At the DFT (PBEsol) level, the TlTaSe$_3$(001) surface in Pnma (film 22.1 angstroms in thickness) shows an EA of 4.88 eV.